{"formula": "(0001)-oriented trigonal LiAsTeO6 surface", "sg": "P312, trigonal", "xc": "r2SCAN+rVV10", "semilocal ionisation energy [eV]": 7.82, "semilocal electron affinity [eV]": 4.34}
{"formula": "(120)-oriented tetragonal Rb5Na2Ag8V5O20 surface", "sg": "I-4, tetragonal", "case": "atoms: as cut", "xc": "r2SCAN+rVV10", "semilocal ionisation energy [eV]": 5.88, "semilocal electron affinity [eV]": 3.98}
{"formula": "(110)-oriented orthorhombic Li6MgTe4 surface", "sg": "Cmcm, orthorhombic", "case": "against: InP", "xc": "r2SCAN+rVV10", "remark": "from the mean of two faces 0.5 eV apart", "semilocal ionisation energy [eV]": 5.05, "semilocal electron affinity [eV]": 2.14}
{"formula": "(01-12)-oriented rhombohedral TlCl3 surface", "sg": "R-3c, rhombohedral", "xc": "r2SCAN+rVV10", "semilocal ionisation energy [eV]": 8.39, "semilocal electron affinity [eV]": 7.10}
{"formula": "(001)-oriented tetragonal HgGaS2Cl surface", "sg": "I-4, tetragonal", "xc": "r2SCAN+rVV10", "semilocal ionisation energy [eV]": 8.08, "semilocal electron affinity [eV]": 6.23}
{"formula": "(01-12)-oriented rhombohedral GaF3 surface", "sg": "R-3c, rhombohedral", "case": "against: GaAs", "xc": "r2SCAN+rVV10", "remark": "about 1.1 eV less on a face of like energy", "semilocal ionisation energy [eV]": 12.16, "semilocal electron affinity [eV]": 6.31}
{"formula": "(100)-oriented monoclinic BaAlGeN3 surface", "sg": "P21, monoclinic", "xc": "r2SCAN", "semilocal ionisation energy [eV]": 3.32, "semilocal electron affinity [eV]": -0.06}
{"formula": "InNHF", "sg": "P21", "case": "(100) surface", "xc": "r2SCAN+rVV10", "semilocal ionisation energy [eV]": 6.95, "semilocal electron affinity [eV]": 4.95}
{"formula": "(010)-oriented orthorhombic TlYZnS3 surface", "sg": "Cmcm, orthorhombic", "xc": "r2SCAN", "semilocal ionisation energy [eV]": 4.80, "semilocal electron affinity [eV]": 2.05}
{"formula": "(001)-oriented H-type La2Si2O7 surface", "sg": "P-1, triclinic", "case": "against: SiC", "xc": "r2SCAN", "remark": "from the mean of two faces 0.5 eV apart; about 0.9 eV more on a face of like energy", "semilocal ionisation energy [eV]": 6.44, "semilocal electron affinity [eV]": 1.07}
{"formula": "La2WO6", "sg": "P212121", "case": "(210) surface, against: InP", "xc": "r2SCAN", "semilocal ionisation energy [eV]": 6.42, "semilocal electron affinity [eV]": 2.71}
{"formula": "(010)-oriented orthorhombic LiGaAlSbO6 surface", "sg": "Pna21, orthorhombic", "xc": "r2SCAN", "semilocal ionisation energy [eV]": 7.99, "semilocal electron affinity [eV]": 4.68}
{"formula": "(0001)-oriented trigonal Pb2MgCdTe2O12 surface", "sg": "P-3, trigonal", "xc": "r2SCAN+rVV10", "semilocal ionisation energy [eV]": 7.94, "semilocal electron affinity [eV]": 6.43}
{"formula": "(100)-oriented cubic InVF3 surface", "sg": "Pm-3m, cubic", "case": "against: Si", "xc": "r2SCAN+rVV10", "remark": "from the mean of two faces 0.7 eV apart", "semilocal ionisation energy [eV]": 3.04, "semilocal electron affinity [eV]": 2.21}
{"formula": "Cr2TiO8", "sg": "C2/m", "case": "(001) surface", "xc": "r2SCAN+rVV10", "remark": "the crystal distorts in a learned potential", "semilocal ionisation energy [eV]": 8.78, "semilocal electron affinity [eV]": 6.94}
{"formula": "(100)-oriented monoclinic SrHfGeO5 surface", "sg": "C2/c, monoclinic", "case": "against: GaN", "xc": "r2SCAN", "semilocal ionisation energy [eV]": 6.73, "semilocal electron affinity [eV]": 2.38}
{"formula": "(111)-oriented cubic CsRbTe surface", "sg": "F-43m, cubic", "xc": "r2SCAN+rVV10", "remark": "from the mean of two faces 0.5 eV apart", "semilocal ionisation energy [eV]": 3.29, "semilocal electron affinity [eV]": 1.18}
{"formula": "BiGaF8", "sg": "P-1", "case": "(001) surface", "xc": "r2SCAN+rVV10", "semilocal ionisation energy [eV]": 11.07, "semilocal electron affinity [eV]": 7.52}
{"formula": "(001)-oriented triclinic Ti6Sn4W3MoO32 surface", "sg": "P1, triclinic", "xc": "r2SCAN", "remark": "from the mean of two unlike faces", "semilocal ionisation energy [eV]": 8.90, "semilocal electron affinity [eV]": 6.89}
{"formula": "(0001)-oriented trigonal V2WO8 surface", "sg": "P-3m1, trigonal", "xc": "r2SCAN+rVV10", "semilocal ionisation energy [eV]": 9.10, "semilocal electron affinity [eV]": 7.00}
{"formula": "wurtzite BeTe", "sg": "P63mc", "case": "(10-10) surface, atoms: as cut", "xc": "r2SCAN+rVV10", "semilocal ionisation energy [eV]": 4.96, "semilocal electron affinity [eV]": 2.45}
{"formula": "(0001)-oriented rhombohedral PbSb2(PO4)2(P2O7)2 surface", "sg": "R-3, rhombohedral", "xc": "r2SCAN+rVV10", "semilocal ionisation energy [eV]": 10.33, "semilocal electron affinity [eV]": 9.24}
{"formula": "(001)-oriented triclinic Sr4Sm4Ga3AlO16 surface", "sg": "P-1, triclinic", "case": "against: CdTe", "xc": "r2SCAN", "remark": "4f levels left out", "semilocal ionisation energy [eV]": 4.55, "semilocal electron affinity [eV]": 0.07}
{"formula": "(001)-oriented triclinic Bi2O(SeO3)2 surface", "sg": "P-1, triclinic", "xc": "r2SCAN+rVV10", "semilocal ionisation energy [eV]": 6.46, "semilocal electron affinity [eV]": 3.20}
{"formula": "(001)-oriented tetragonal HgZn11Ga4S16Cl4 surface", "sg": "P-4, tetragonal", "xc": "r2SCAN+rVV10", "semilocal ionisation energy [eV]": 8.22, "semilocal electron affinity [eV]": 6.19}
{"formula": "α-GaO(OH)", "sg": "Pnma", "case": "(010) surface", "xc": "r2SCAN+rVV10", "semilocal ionisation energy [eV]": 7.90, "semilocal electron affinity [eV]": 3.53}
{"formula": "(010)-oriented monoclinic CsInBr3 surface", "sg": "P21/c, monoclinic", "case": "against: TiO2", "xc": "r2SCAN+rVV10", "remark": "about 0.8 eV less on a face of like energy", "semilocal ionisation energy [eV]": 5.41, "semilocal electron affinity [eV]": 4.32}
{"formula": "(22-1)-oriented triclinic PbBiGaHf2Ti3O16 surface", "sg": "P-1, triclinic", "xc": "r2SCAN+rVV10", "semilocal ionisation energy [eV]": 7.66, "semilocal electron affinity [eV]": 5.54}
{"formula": "(100)-oriented tetragonal CsAgTe surface", "sg": "P4/nmm, tetragonal", "case": "atoms: as cut", "xc": "r2SCAN+rVV10", "semilocal ionisation energy [eV]": 3.71, "semilocal electron affinity [eV]": 2.48}
{"formula": "(001)-oriented orthorhombic ZnAuF7 surface", "sg": "Pmma, orthorhombic", "xc": "r2SCAN+rVV10", "semilocal ionisation energy [eV]": 9.91, "semilocal electron affinity [eV]": 8.35}
{"formula": "(10-16)-oriented trigonal BaSr4O5 surface", "sg": "P-3m1, trigonal", "xc": "r2SCAN", "semilocal ionisation energy [eV]": 4.25, "semilocal electron affinity [eV]": 0.75}
{"formula": "orthorhombic InO(OH)", "sg": "Pmn21, orthorhombic", "case": "(010) surface plane", "xc": "r2SCAN+rVV10", "remark": "about 1.2 eV more on a face of like energy", "semilocal ionisation energy [eV]": 5.58, "semilocal electron affinity [eV]": 2.90}